First-principles data

With TASK on r2SCAN+rVV10 geometries, we obtain for 2H-stacked MoTe2 (P63/mmc) in which iodine substitutes for 1% of the tellurium atoms (impurity density 2.6×10²⁰ cm⁻³) (bulk layered host at its undoped r2SCAN+rVV10 lattice constants, regularly spaced neutral dopants, without spin-orbit effects) (remark: not checked against measurements) a magnetic moment per dopant of 0.47 μB, a magnetic moment on I of 0.00 μB and a magnetic moment on I's neighbors of 0.41 μB.

Calculations on antipolar orthorhombic (Pbca) ZrO2 with Ho on 12.5% of the cation sites and compensating vacancies on 3.12% of the O sites (stress-free, one quasi-random Zr28Ho4O62 cell) with r2SCAN+rVV10 yield an effective coordination number of Ho of 6.8, a mean bond length of Ho of 2.289 Å, an effective coordination number of Zr of 6.6, a mean bond length of Zr of 2.141 Å, an effective coordination number of O of 3.4 and a mean bond length of O of 2.153 Å.

With r2SCAN on HSE06 geometries, we obtain for Ag substituting for Zr (AgZr) in monoclinic ZrO2 (P21/c) (charge +2, spin 1/2, about C1 symmetry, nucleus: Zr with 7 O at 2.03 to 2.28 Å, 2.17 Å from the atom with the most spin) (remark: a lower, rearranged state exists; the isotropic part lacks core polarization; in a test radical the isotropic part was over 25% off the all-electron value) an axial ⁹¹Zr hyperfine coupling b (A∥ = a + 2b) of -0.30 MHz.

With transition-state theory on PBEsol, we obtain for a single Sn adatom at a close-packed step of Ta(110) (remark: the same calculation in r2SCAN+rVV10 missed its lab check on barriers) a rate per path of hopping along the step's foot (25 °C) of 560000 s⁻¹, a rate per path of hopping along the step's foot (100 °C) of 1.2e+07 s⁻¹, a rate per path of hopping along the step's foot (250 °C) of 3.8e+08 s⁻¹ and a rate per path of hopping along the step's foot (400 °C) of 2.6e+09 s⁻¹.

Calculations on Re on Ga's site in GaAl7N8 (Cm) (an ordered alloy) with HSE06 yield a zero phonon line (electron capture at charge +2) of 2.97 eV, a relaxation energy (electron capture at charge +2) of 0.74 eV, a mean phonon energy (electron capture at charge +2) of 86 meV, a lower bound on the Huang Rhys factor (electron capture at charge +2) of 8.6, a classical barrier to nonradiative capture (electron capture at charge +2) of 1.67 eV and an emission peak if radiative (electron capture at charge +2) of 2.23 eV.

Calculations on the reaction Ba* + 2 F* + 2 pyridine(g) → Ba vacancy + BaF2(py)2(g) (py = pyridine) at a top Ba atom (originally bonded to 7 F) on BaF2(111) (simulation cell with a 1.48 nm² cross-section parallel to the surface) with rev-vdW-DF2//r2SCAN+rVV10 (remark: not checked against measurements) yield an overall reaction energy per atom removed of 4.16 eV.

With r2SCAN with semicore states, we obtain for an O atom (bonded to 2 In and 1 Zn at 1.87 to 2.09 Å) in amorphous In-Zn oxide (In:Zn = 2:1) (defect-free, quenched sample 6) (remark: such values missed their lab check; a learned potential made the glass; the sign means little, as η is near 1) a quadrupole coupling C_Q of ¹⁷O of -3.98 MHz.

Calculations on Au at an interstitial site (Au_i) in zinc-blende GaAs (defect charge of +1) with HSE06 yield a distance from Au to As (the 3 nearest As) of 2.54 Å and a distance from Au to Ga (the 3 nearest Ga) of 2.54 Å.

Calculations on phosphorus substituting for scandium at the coincidence interface of Al3Sc(111) with N-terminated wurtzite-type AlN(000-1) (solute coverage 1 atom per 1.16 nm², 4:13 coincidence cell, 13.9° rotation, AlN strained 3.2% and 3.2%) with r2SCAN (remark: not checked against measurements; an idealized interface, with no sites tried inside the AlN; the conductor would break within itself first; the fracture surfaces are metastable) yield a free-surface segregation energy from a substitutional site in bulk Al3Sc (negative if bound) (solute on the Al3Sc fracture surface) of -2.73 eV.

Calculations on WBr5 + PH3 → W(PH2)Br4 + HBr (gas-phase protonolysis) with r2SCAN-D4//ωB97X-D3(BJ) (remark: the same calculation in ωB97M-V missed its lab check on activation energies; strong spin-orbit coupling is left out) yield an activation enthalpy at 298 K (from separated reactants, doublet path) of 59.1 kJ/mol.

With r2SCAN, we obtain for bulk fcc Cu without defects (mode I loading normal to (001) at 0 K, fixed cross-section, no shear, slip suppressed by the minimum cell size, tension positive) a normal stress (at 0% strain) of 0.0 GPa, a normal stress (at 3% strain) of 5.3 GPa, a normal stress (at 6% strain) of 10.1 GPa, a normal stress (at 9% strain) of 14.1 GPa, a normal stress (at 12% strain) of 17.3 GPa and a normal stress (at 15% strain) of 20.0 GPa.

Calculations on cleavage of the Si-O bond of Si(OH)2-O by HF with H3PO4 in aqueous solution, ring Si(OH)2O(SiH2O)2 (cluster model of strained SiO2) (extra explicit H2O: 3, etchant: 1 mol/L, preassociated, mechanism: associative) with PBE0-D3(BJ)/SMD//B3LYP-D4 (remark: this method missed its lab check) yield a Gibbs energy of the reactant complex relative to the separated reactants (25 °C) of 21.2 kJ/mol, a Gibbs energy of the first transition state relative to the separated reactants (Si-F forms, 25 °C) of 52.7 kJ/mol, a Gibbs energy of the intermediate relative to the separated reactants (adduct, 25 °C) of 31.4 kJ/mol, a Gibbs energy of the second transition state relative to the separated reactants (Si-O breaks and H transfer, 25 °C) of 38.3 kJ/mol and a Gibbs energy of the product complex relative to the separated reactants (25 °C) of -13.1 kJ/mol.

With harmonic transition-state theory on RPBE//rev-vdW-DF2, we obtain for the reaction CHCCHC* → 2 CHC* on Ni/Si-terminated NiSi(010) (axes b < a < c) (remark: the surface itself rearranges) a log10 of the forward rate constant in s⁻¹ (200 °C) of 0.4, a log10 of the forward rate constant in s⁻¹ (300 °C) of 2.7, a log10 of the forward rate constant in s⁻¹ (400 °C) of 4.4 and a log10 of the backward rate constant in s⁻¹ (300 °C, per site at unit coverages) of 5.3.

Calculations on interstitial Cu at the Σ5 (310)[001] symmetric tilt grain boundary in rock-salt TiN (one solute atom per 0.57 nm²) with RPBE (remark: not checked against measurements) yield a Rice-Wang change in the work of separation per solute atom (negative if embrittling) (solute at its most stable site on either fracture surface) of -0.88 eV.

With DD-r2SCAN, we obtain for a vacancy–P defect pair (VGe–PSi) in zinc-blende SiGe (F-43m) (alloy with ordered site occupancy, spin-only moment 0 μ_B at charge state -1, 1 μ_B at charge state -2) (remark: the same atoms are lower as another defect; such values missed their lab check) an emission width at 0 K (hole capture at charge -2) of 0.11 eV.

With HSE06 on r2SCAN+rVV10 geometries, we obtain for B1-phase GaN with Mg occupying 8.33% and Sn occupying 8.33% of cation sites (zero external stress, random alloy modelled by one Ga40Mg4Sn4N48 SQS) (remark: this method missed its lab check) a computed band gap (counting any defect levels) of 2.22 eV.

Calculations on the gas-phase dissociative electron attachment e⁻ + Ni(allyl)(hfac) → Ni(hfac) + allyl⁻ (hfac: hexafluoroacetylacetonato) with PBE0-D3(BJ)//ωB97X-D3(BJ) (remark: not checked against measurements) yield a thermochemical threshold energy at 0 K of 1.98 eV.

With B3LYP-D4/C-PCM with no outer waters, we obtain for [HfCl3(H2O)4]+ (solvent: water) (pentagonal dipyramidal, spin singlet) a shortest bond length from Hf to Cl of 2.449 Å, a longest bond length from Hf to Cl of 2.486 Å, a shortest bond length from Hf to water of 2.221 Å and a longest bond length from Hf to water of 2.285 Å.

With transition-state theory on r2SCAN+rVV10, we obtain for a Pt adatom on Ag(100) (remark: this method missed its lab check on barriers; the prefactor is assumed, and may be tenfold off) a rate per path of exchange with a surface atom (25 °C) of 48000 s⁻¹, a rate per path of exchange with a surface atom (100 °C) of 1.7e+06 s⁻¹, a rate per path of exchange with a surface atom (250 °C) of 9.9e+07 s⁻¹ and a rate per path of exchange with a surface atom (400 °C) of 9.5e+08 s⁻¹.

With HSE06 ΔSCF on r2SCAN+rVV10 geometries, we obtain for a Cl atom (bonded to Hf, and to Hf of the surface; accepting an H bond from O) of intact adsorbed HfCl4 on surface-hydroxylated m-HfO2(001) (7.6 OH_br/nm²) (adsorbed at an areal density of 0.95/nm²) (remark: not checked against measurements; partly dissociated, with a bond stretched by over 18%) a core-level Cl 2p3/2 binding-energy shift (relative to Cl bonded to Hf in gaseous HfCl4) of -2.23 eV.

Calculations on Hf in place of one N atom 4.8 Å below the N-terminated ε-TaN(10-11) surface (Hf relaxes off the site) with BEEF-vdW on rescaled rev-vdW-DF2 geometries (remark: the same calculation in rev-vdW-DF2 missed its lab check on pure metals; metastable, as a structure with a displaced host atom lies over 1 eV lower) yield a substitution energy (Hf taken from solid Hf, N returned to gaseous NH3 minus 3/2 H2) of 10.58 eV.

With r2SCAN+rVV10, we obtain for the reaction CBr4(g) → CBr3* + Br* (dissociative adsorption; CBr3 goes to the Sb atom and Br to the In atom) at two bonded surface atoms (bare In and bare Sb) on adsorbate-free InSb(110) (cell cross-section 1.80 nm² parallel to the surface) a zero-point correction to the adsorption energy before reaction of 0.00 eV and a zero-point correction to the reaction energy (from the separated reactants to the product) of 0.00 eV.

Calculations on a Zn atom (bonded to 5 O; to 4 O without the defect; 3.85 Å from the defect) at an O vacancy (charge +2; the missing O was bonded to 1 In and 3 Zn; nearest metals Zn at 1.6 Å, Zn at 2.2 Å, Zn at 2.2 Å, In at 3.2 Å and In at 3.3 Å) in indium zinc oxide (amorphous, 1 In per 2 Zn) with LAK on r2SCAN geometries (remark: such values missed their lab check; a learned potential made the glass; includes a lasting rearrangement of the glass) yield a quadrupole coupling C_Q of ⁶⁷Zn of -22.6 MHz.

With HSEsol, we obtain for a H–Al defect pair (H_i–Al_Si) in hafnon (HfSiO4) (ground-state structure at each charge state q) (remark: not checked against measurements) a relaxation volume (charge 0) of 5.3 Å³, a slope of the formation energy with tensile biaxial strain in the (001) plane (charge 0) of -63 meV/%, a slope of the formation energy with tensile strain under uniaxial stress along [100] (charge 0, minimum over orientations) of -60 meV/% and a slope of the formation energy with tensile strain under uniaxial stress along [100] (charge 0, maximum over orientations) of 0 meV/%.